compound & symmetry & theory & result \\
\hline
chalcopyrite MnSnAs$_{2}$ & - & HSE06 & calculated smallest direct gap 1.54 eV; calculated band gap including spin-orbit coupling 1.49 eV \\
Fe$_{3}$PS$_{6}$ & Cm & HSE06 & calculated smallest direct gap 1.52 eV \\
Nb$_{3}$Mn & Pm$\bar{3}$n & PBEsol & theoretical density 8.67 g/cm3; decomposition energy ΔE$_{d}$ (compound minus competing phases) 90 meV atom⁻¹; D(E$_{F}$) 1.03 per eV per atom \\
Al$_{2}$WN$_{4}$ & I$\bar{4}$2d & r2SCAN & volume 11.9 Å^3/atom \\
YCo & I41/amd & r2SCAN & noncollinear stabilization energy relative to the most stable collinear configuration 0.0 meV per magnetic atom; frozen-geometry noncollinear (NCL) energy gain 0.0 meV per magnetic atom; energy gain of noncoplanar order over the lowest coplanar or collinear state 0.0 meV per magnetic atom; stabilization energy of the most stable spin configuration found, collinear or not, relative to the trial's own configuration 0.0 meV per magnetic atom; resultant moment per magnetic site with spin orientations relaxed 0.00 Bohr magnetons; magnetisation μ₀M with spins free to rotate 0.00 T \\
CuPtMo2S6 & Pnma & r2SCAN+rVV10 & theoretical density 6.14 g/cm3; decomposition energy ΔE$_{d}$ (compound minus competing phases) 35 meV atom⁻¹; E$_{coh}$ 4.79 eV/atom \\
ruthenium monoboride (RuB) & P$\bar{6}$m2 & r2SCAN & modulus of rigidity 193 GPa; Young modulus 484 GPa \\
PaIr3B2 & P6/mmm & r2SCAN & volume 14.2 Å^3/atom \\